a two-atom system of uncharged Cu and Lu in free space (lowest-energy spin-unrestricted solution found) was studied in scalar-relativistic r2SCAN, where its expectation value of the S² operator with the atoms 0.35 Å apart equals 6.01, its expectation value of the S² operator with the atoms 0.4 Å apart equals 6.20, its expectation value of the S² operator with the atoms 0.45 Å apart equals 6.05, its expectation value of the S² operator with the atoms 0.5 Å apart equals 6.02, its expectation value of the S² operator with the atoms 0.6 Å apart equals 6.00 and its expectation value of the S² operator with the atoms 0.7 Å apart equals 6.00. Within RPBE//rev-vdW-DF2, CH3CH(CH3)O* → CH3C(CH3)O* + H* on Ru(0001) (remark: not checked against measurements) is found to have a ΔE_rxn (species adsorbed separately) of 0.39 eV. Within DFT-PBEsol, Si at the coincidence interface of Al(111) with Ti-terminated TiN(111) (one solute atom per 0.90 nm², matched at 13:12 surface cells, rotated by 16.1°, TiN strained by -1.7% and -1.7%) (remark: the same calculation in r2SCAN missed its lab check; an idealized interface, with no sites tried inside the TiN; the fracture surfaces are metastable; the conductor would break within itself first) is found to have a free-surface minus interface segregation energy per solute atom (Rice-Wang, negative = embrittling), with the solute on the TiN fracture surface of -0.27 eV. Within RPBE//rev-vdW-DF2, the reaction SiH2F2* → SiH2F* + F* on Si-terminated CoSi2(111) is found to have an activation barrier relative to the adsorbed reactant of 1.11 eV and a transition-state energy referenced to the vapor-phase reactant of 1.20 eV.